tetragonal Ta$_{2}$Si (I4/mcm) by PET-OMAD-S (machine-learned potential) (remark: without LO-TO splitting) -> maximum zone-center phonon frequency (no LO-TO splitting) 409 cm^-1
B1 LaP, at a pressure of 2 GPa by DFT-PBEsol (remark: without LO-TO splitting) -> maximum zone-center phonon frequency (no LO-TO splitting) 177 cm^-1